First-principles data

When the point defect Se_S (site 2 of 4) in trigonal TaMoS2Te2 (space group P3m1) (1 out of 12) is calculated with r2SCAN+rVV10, the electronic density of states near the Fermi level (within about 0.4 eV) is 0.397 states/eV per atom, the spin polarization near the Fermi level is -10.92 %, the net spin magnetization integrated over the cell is 4.278 μB and the maximum atom-resolved spin moment is 0.344 μB.

When a neutral Ni-on-Al antisite in Ti2Ir2NiCuAl2 (space group P-4m2) (32-atom cell) is calculated with r2SCAN+rVV10, the electronic density of states near the Fermi level (within about 0.4 eV) is 0.700 states/eV per atom.

We ran HISS on rhombohedral Mg3Rh3Ge (space group R-3m) and found that its electronic density of states near the Fermi level (within about 0.4 eV) is 0.138 states/eV per atom.

We ran HISS on a neutral Pt-on-La antisite (next to 3 Pt) in La8IrPt5 (space group I-4) (28-atom cell) and found that its electronic density of states near the Fermi level (within about 0.4 eV) is 0.556 states/eV per atom.

When triclinic Zr3TiMo2N6 (space group P-1) is calculated with r2SCAN, the electronic density of states near the Fermi level (within about 0.4 eV) is 0.392 states/eV per atom.

We ran SOGGA on the neutral point defect v_Pt (site 2 of 3) in orthorhombic FeCo4Pt5 (space group Pmmm) (40-atom simulation cell) and found that its electronic density of states near the Fermi level (within about 0.4 eV) is 1.162 states/eV per atom, its spin polarization near the Fermi level is -58.62 %, its net spin magnetization integrated over the cell is 49.52 μB and its maximum atom-resolved spin moment is 3.002 μB.

When the neutral point defect v_Ag (site 2 of 5) in hexagonal PtAg15 (space group P-6m2) (32-atom simulation cell) is calculated with SG4, the electronic density of states near the Fermi level (within about 0.4 eV) is 0.311 states/eV per atom.

We ran HSE06 on tetragonal RhCu2Al3 (space group P4/mmm) and found that its electronic density of states near the Fermi level (within about 0.4 eV) is 0.275 states/eV per atom.

When a neutral As-on-Si antisite in Nb5SiAs2 (space group C2/c) (32-atom cell) is calculated with PBEsol (remark: doubtful: it relaxed to a cell whose proportions differ from the given one's by over 8%), the electronic density of states near the Fermi level (within about 0.4 eV) is 0.548 states/eV per atom.

When the point defect Sn_Sb in rhombohedral Nb2CSb (space group R-3m) (1 out of 13) is calculated with optB88-vdW, the electronic density of states near the Fermi level (within about 0.4 eV) is 0.657 states/eV per atom.

We ran PBEsol on Ag substituting for Pd (next to 6 Au, 2 Cr and 4 Pd) in CrPd3Au2 (space group P2/m) (1 in 12) and found that its electronic density of states near the Fermi level (within about 0.4 eV) is 0.828 states/eV per atom, its net spin magnetization integrated over the cell is 0.000 μB and its maximum atom-resolved spin moment is 3.258 μB.

We ran rev-vdW-DF2 on tetragonal La2Rh4InSn3 (space group P-4m2) and found that its electronic density of states near the Fermi level (within about 0.4 eV) is 0.730 states/eV per atom.

When the neutral point defect Ti_Ir in orthorhombic TiIrSi (space group Pnma) (24-atom simulation cell) is calculated with BLYP (remark: doubtful: the average over energy may be far from the value at the Fermi level itself, and can even change the other way), the electronic density of states near the Fermi level (within about 0.4 eV) is 0.669 states/eV per atom.

When the point defect In_Ti in cubic Laves phase TiCo2 (1 out of 8) is calculated with LDA+SOC, the electronic density of states near the Fermi level (within about 0.4 eV) is 1.433 states/eV per atom.

When tetragonal K2NaCdF6 (space group I4/m) is calculated with rMS-RPBEl, the electronic density of states near the Fermi level (within about 0.4 eV) is 0.538 states/eV per atom.

We ran vdW-DF3-opt1 on the neutral point defect v_O (next to 2 Ru) in trigonal LiBa3Ru2O9 (space group P-3m1) (30-atom simulation cell) and found that its electronic density of states near the Fermi level (within about 0.4 eV) is 0.622 states/eV per atom.

We ran r2SCAN on the point defect Mn_V in corundum-type V2O3 (space group R-3c) (Mn doping level: 6.25%) and found that its electronic density of states near the Fermi level (within about 0.4 eV) is 0.451 states/eV per atom, its spin polarization near the Fermi level is 99.30 %, its net spin magnetization integrated over the cell is 34 μB and its maximum atom-resolved spin moment is 4.039 μB.

We ran vdW-DF on a neutral Rh-on-Si antisite (5-fold site) in MgLa2Rh4Si3 (space group P-4m2) (30-atom cell) and found that its electronic density of states near the Fermi level (within about 0.4 eV) is 0.564 states/eV per atom.

We ran optPBE-vdW on Bi substituting for V in ZnV2O4 (space group I41/amd) (1 in 8) and found that its electronic density of states near the Fermi level (within about 0.4 eV) is 0.530 states/eV per atom, its spin polarization near the Fermi level is -6.08 %, its net spin magnetization integrated over the cell is 1.085 μB and its maximum atom-resolved spin moment is 1.751 μB.

We ran r2SCAN on the neutral point defect v_Sr (4-fold site) in orthorhombic Sr5Pb3F (space group Fmmm) (36-atom simulation cell) and found that its electronic density of states near the Fermi level (within about 0.4 eV) is 0.570 states/eV per atom.

When the neutral point defect v_Ge (site 1 of 3) in tetragonal La2Pt3InGe4 (space group P-4m2) (30-atom simulation cell) is calculated with rev-vdW-DF2, the electronic density of states near the Fermi level (within about 0.4 eV) is 0.381 states/eV per atom.

When the point defect Pb_Ag (site 3 of 4) in orthorhombic CaMgAg6 (space group Pmm2) (1 out of 24) is calculated with vdW-DF2 (remark: doubtful: the cells may differ in a second way, such as a distortion that only some of them made, so their differences needn't come from the stated change), the electronic density of states near the Fermi level (within about 0.4 eV) is 0.359 states/eV per atom.

When the point defect Au_Pd in tetragonal Ti2IrPdCu2Al2 (space group P-4m2) (1 out of 4) is calculated with HSE06, the electronic density of states near the Fermi level (within about 0.4 eV) is 0.372 states/eV per atom.

We ran LDA on the point defect Si_Ge in tetragonal CaNiAgGe (space group P4/nmm) (1 out of 8) and found that its electronic density of states near the Fermi level (within about 0.4 eV) is 0.595 states/eV per atom.